Computed values

HfO$_2$ (polar orthorhombic Pca2₁) doped with Mg on 6.25% of the cation sublattice and charge-balanced by vacancies on 3.12% of O sites, clamped to the polar phase's (111) plane at 0% biaxial strain, in its own lowest orientation, one quasi-random Hf30Mg2O62 cell
functional: r2SCAN+rVV10
mean Bader charge of Mg: 1.77 e
mean Bader charge of Hf: 2.73 e
mean Bader charge of O: -1.38 e

O-deficient, Mg-doped monoclinic Hf$_{0.5}$Zr$_{0.5}$O$_2$ (P21/c), 6.25% of cation sites holding Mg and 3.12% of O sites empty for charge neutrality, clamped to the polar phase's (111) plane at -2% biaxial strain, in its own lowest orientation, one quasi-random Hf15Zr15Mg2O62 cell
functional: r2SCAN+rVV10
remark: the monoclinic phase is strongly distorted
mean Bader charge of Mg: 1.77 e
mean Bader charge of Hf: 2.72 e
mean Bader charge of Zr: 2.68 e
mean Bader charge of O: -1.36 e